Computed values

Q: What does r²SCAN+rVV10 give for C8H12CdN6S4 [P21/c, monoclinic]?
A: The formation enthalpy is -0.08 eV atom⁻¹.

Task: estimate the r2SCAN result for VNiGa2 intermetallic [P4/mmm, tetragonal].
Answer: electronic DOS at the Fermi energy 0.52 per eV per atom

Q: What does r2SCAN give for O7SbSc3 [C2221, orthorhombic]?
A: The electric field gradient Vzz at Sb is 12.4 ×10²¹ V/m², the Sb-site field-gradient asymmetry parameter is 0.18, the Sb quadrupolar coupling constant CQ (absolute value) is 163 MHz and the highest pure quadrupole resonance frequency of antimony is 48.6 MHz.

Task: estimate the r²SCAN shifted to the HSE06 gap result for MgZnPtO4 [Imma].
Answer: refractive index along the a axis at 589 nm 2.15, index of refraction along b at a wavelength of 589 nm 2.30 and index of refraction for c-polarized light (589 nm) 2.25

Q: What does r2SCAN give for the hafnium chromium boride Hf2CrB6 [P6/mmm, hexagonal]?
A: The average interband contribution to Im(ε) in the 800–2500 nm range is 36.

Task: estimate the r2SCAN result for Ni3Ga2 intermetallic [R-3m, rhombohedral].
Answer: bare conduction-electron plasma energy Ep 5.01 eV, smallest principal Drude plasma energy ħω_p 4.03 eV, lowest bulk plasmon energy 15.87 eV, Q_LSP (−ε′/ε″) at 633 nm 0.35, fraction of incident sunlight absorbed by an opaque specimen 42 % and visible light transmittance of a 10 nm film 41 %

Task: estimate the r²SCAN+rVV10 shifted to the HSE06 gap result for C36H26S4 [P-1, triclinic].
Answer: absorption threshold for vertical transitions at α = 10 μm⁻¹ 1.41 eV and maximum theoretical PV efficiency for a 0.5-micrometer-thick absorber (direct absorption only) 32.7 %

Task: estimate the r2SCAN result for Y2Pd5Ga4 intermetallic [Fmmm, orthorhombic].
Answer: reflectance trough wavelength 440 nm and dip reflectivity R_dip 38 %

Q: What does r²SCAN+rVV10 give for the potassium manganese hafnium selenide K2MnHf2Se6 [C2/m, monoclinic]?
A: The size of the spin moment per manganese atom with spin-orbit interaction included is 4.42 Bohr magnetons.

Task: estimate the HSE06 result for Cs2Cu2US4 [C2/m].
Answer: theoretical VBM–CBM gap 1.97 eV

Task: estimate the r2SCAN result for Zr9Mo4Co intermetallic [P63/mmc, hexagonal].
Answer: electronic DOS at the Fermi energy 0.91 per eV per atom

Task: estimate the r2SCAN result for V8Ga2Al intermetallic [C2/m, monoclinic].
Answer: bulk modulus K 144 GPa